* In$_2$Al$_2$PSb$_3$ (P$\bar{4}$m2): PBEsol lowest optical phonon at the zone centre (negative if imaginary) 44.05 cm⁻¹
* TaAu$_5$ (Amm2): HSE06 volume 17 Å³ per atom